Calculated properties

crystal & symmetry & theory & remark & result \\
\hline
Ba1 Ir2 Ni1 & R3m & PET-OMat-S (machine-learned potential) & - & shear modulus (VRH average) 35.59 GPa; Young's modulus E in the Hill approximation 94.05 GPa; stiffness matrix element C11 241.7 GPa; stiffness matrix element C12 109.1 GPa; stiffness matrix element C13 9.15 GPa; stiffness matrix element C33 129.3 GPa \\
ZnVO3 & Cmcm & PET-OMat-S (machine-learned potential) & - & shear modulus (VRH average) 27.51 GPa; Young's modulus E in the Hill approximation 76.57 GPa; ν (Hill average) 0.392; polycrystalline longitudinal elastic wave velocity v$_{l}$ 6.429 km s⁻¹; transverse elastic wave velocity in the polycrystal 2.715 km s⁻¹; Debye temperature (elastic) 373.8 K \\
Ga1 In1 Sr1 & P3m1 & PET-MAD-S 1.6 (machine-learned potential) & doubtful: it relaxed to a cell whose proportions differ from the given one's by over 8% & shear modulus (VRH average) 30.81 GPa; Young's modulus E in the Hill approximation 73.42 GPa; stiffness matrix element C11 108.1 GPa; stiffness matrix element C12 20.17 GPa; stiffness matrix element C13 20.07 GPa; stiffness matrix element C33 46.81 GPa \\
C1 N1 Si2 Ti4 & P-3m1 & PET-MAD-S 1.6 (machine-learned potential) & - & shear modulus (VRH average) 104.5 GPa; Young's modulus E in the Hill approximation 256.6 GPa; stiffness matrix element C11 253.6 GPa; stiffness matrix element C12 79.26 GPa; stiffness matrix element C13 117.4 GPa; stiffness matrix element C33 293.0 GPa \\
Ru7Cu & Fm-3m & GFN1-xTB (tight binding) & - & shear modulus (VRH average) 106.9 GPa; Young's modulus E in the Hill approximation 269.7 GPa; stiffness matrix element C11 295.0 GPa; stiffness matrix element C12 134.7 GPa; stiffness matrix element C44 129.7 GPa; ν (Hill average) 0.261 \\
Ce2 O6 Pd1 Zn1 & R-3 & r2SCAN & doubtful: the cell is unstable against strain in DFT & shear modulus (VRH average) 25.51 GPa; Young's modulus E in the Hill approximation 66.91 GPa; stiffness matrix element C11 172.5 GPa; stiffness matrix element C12 109.8 GPa; stiffness matrix element C13 11.13 GPa; stiffness matrix element C33 55.76 GPa \\
C1 Zr5 & R-3m & PET-OMAD-S (machine-learned potential) & - & shear modulus (VRH average) 17.49 GPa; Young's modulus E in the Hill approximation 49.28 GPa; stiffness matrix element C11 155.4 GPa; stiffness matrix element C12 75.01 GPa; stiffness matrix element C13 56.77 GPa; stiffness matrix element C33 131.8 GPa \\
Br2 Cl1 F4 I1 Na4 & Amm2 & PBEsol & - & shear modulus (VRH average) 11.67 GPa; Young's modulus E in the Hill approximation 29.26 GPa; ν (Hill average) 0.254; polycrystalline longitudinal elastic wave velocity v$_{l}$ 3.249 km s⁻¹; transverse elastic wave velocity in the polycrystal 1.865 km s⁻¹ \\
Mg2 Pd2 Sc1 & C2/m & PET-MAD-S 1.6 (machine-learned potential) & - & shear modulus (VRH average) 20.20 GPa; Young's modulus E in the Hill approximation 55.90 GPa; ν (Hill average) 0.384; polycrystalline longitudinal elastic wave velocity v$_{l}$ 4.305 km s⁻¹; transverse elastic wave velocity in the polycrystal 1.871 km s⁻¹; Debye temperature (elastic) 241.7 K \\
As3 Sc4 Se1 & Cmmm & MACE-MPA-0 (machine-learned potential) & - & shear modulus (VRH average) 58.11 GPa; Young's modulus E in the Hill approximation 140.1 GPa; ν (Hill average) 0.206; polycrystalline longitudinal elastic wave velocity v$_{l}$ 5.672 km s⁻¹; transverse elastic wave velocity in the polycrystal 3.453 km s⁻¹; Debye temperature (elastic) 414.3 K \\
Be2CdZn2Te5 & R3m & SevenNet-l3i5 (machine-learned potential) & - & shear modulus (VRH average) 18.86 GPa; Young's modulus E in the Hill approximation 49.53 GPa; stiffness matrix element C11 72.07 GPa; stiffness matrix element C12 31.85 GPa; stiffness matrix element C13 26.24 GPa; stiffness matrix element C33 85.12 GPa \\
gallium orthovanadate & C2/m & PBEsol & - & shear modulus (VRH average) 61.30 GPa; Young's modulus E in the Hill approximation 163.0 GPa; ν (Hill average) 0.329; polycrystalline longitudinal elastic wave velocity v$_{l}$ 7.301 km s⁻¹; transverse elastic wave velocity in the polycrystal 3.683 km s⁻¹ \\
Al1 C1 Hf1 Nb1 & P6$_{3}$mc & MACE-MPA-0 (machine-learned potential) & - & shear modulus (VRH average) 92.54 GPa; Young's modulus E in the Hill approximation 231.4 GPa; stiffness matrix element C11 277.0 GPa; stiffness matrix element C12 98.26 GPa; stiffness matrix element C13 95.75 GPa; stiffness matrix element C33 256.5 GPa \\
B2 In3 P2 Sb3 & R3m & PET-OMAD-S (machine-learned potential) & - & shear modulus (VRH average) 14.77 GPa; Young's modulus E in the Hill approximation 40.64 GPa; stiffness matrix element C11 58.51 GPa; stiffness matrix element C12 39.18 GPa; stiffness matrix element C13 60.56 GPa; stiffness matrix element C33 127.5 GPa \\
Bi1 In2 Ni3 & P-6m2 & HSE06 & - & shear modulus (VRH average) 47.32 GPa; Young's modulus E in the Hill approximation 124.2 GPa; stiffness matrix element C11 169.7 GPa; stiffness matrix element C12 87.51 GPa; stiffness matrix element C13 65.45 GPa; stiffness matrix element C33 216.5 GPa \\
NaYSSe & R3m & PET-OMat-S (machine-learned potential) & - & shear modulus (VRH average) 25.75 GPa; Young's modulus E in the Hill approximation 63.88 GPa; stiffness matrix element C11 92.51 GPa; stiffness matrix element C12 25.46 GPa; stiffness matrix element C13 20.65 GPa; stiffness matrix element C33 59.51 GPa \\
Co2 Mg1 Ta1 & P4/mmm & MACE-MPA-0 (machine-learned potential) & - & shear modulus (VRH average) 67.27 GPa; Young's modulus E in the Hill approximation 170.7 GPa; stiffness matrix element C11 232.9 GPa; stiffness matrix element C12 104.2 GPa; stiffness matrix element C13 69.42 GPa; stiffness matrix element C33 174.8 GPa \\
Pb1 Rb2 S3 Se1 Th1 & Pm & PBEsol & - & shear modulus (VRH average) 20.80 GPa; Young's modulus E in the Hill approximation 52.71 GPa; ν (Hill average) 0.267; polycrystalline longitudinal elastic wave velocity v$_{l}$ 3.478 km s⁻¹; transverse elastic wave velocity in the polycrystal 1.960 km s⁻¹ \\
C1 Sc1 Se1 Y1 & P-6m2 & PET-OMAD-S (machine-learned potential) & - & shear modulus (VRH average) 75.87 GPa; Young's modulus E in the Hill approximation 183.6 GPa; stiffness matrix element C11 195.4 GPa; stiffness matrix element C12 58.40 GPa; stiffness matrix element C13 56.24 GPa; stiffness matrix element C33 217.0 GPa \\
LiLaS2 & R-3m & SevenNet-l3i5 (machine-learned potential) & - & shear modulus (VRH average) 9.77 GPa; Young's modulus E in the Hill approximation 27.12 GPa; stiffness matrix element C11 80.68 GPa; stiffness matrix element C12 38.16 GPa; stiffness matrix element C13 22.48 GPa; stiffness matrix element C33 51.82 GPa \\
HgSiS & Pmn21 & r2SCAN & - & shear modulus (VRH average) 8.91 GPa; Young's modulus E in the Hill approximation 23.42 GPa; ν (Hill average) 0.314; polycrystalline longitudinal elastic wave velocity v$_{l}$ 2.314 km s⁻¹; transverse elastic wave velocity in the polycrystal 1.205 km s⁻¹ \\
ordered ZnSe$_{0.625}$Te$_{0.375}$ & P3m1 & Stillinger-Weber (force field) & - & shear modulus (VRH average) 31.40 GPa; Young's modulus E in the Hill approximation 82.77 GPa; stiffness matrix element C11 139.6 GPa; stiffness matrix element C12 65.09 GPa; stiffness matrix element C13 45.82 GPa; stiffness matrix element C33 103.4 GPa \\
N3 Ti2 Zr1 & R32 & MACE-MPA-0 (machine-learned potential) & - & shear modulus (VRH average) 154.7 GPa; Young's modulus E in the Hill approximation 385.1 GPa; stiffness matrix element C11 489.8 GPa; stiffness matrix element C12 140.7 GPa; stiffness matrix element C13 112.8 GPa; stiffness matrix element C33 553.8 GPa \\
NaCaAlH6 & F-43m & PET-OMAD-S+D3(BJ) (machine-learned potential) & - & shear modulus (VRH average) 35.69 GPa; Young's modulus E in the Hill approximation 86.49 GPa; stiffness matrix element C11 99.89 GPa; stiffness matrix element C12 25.06 GPa; stiffness matrix element C44 34.58 GPa; ν (Hill average) 0.212 \\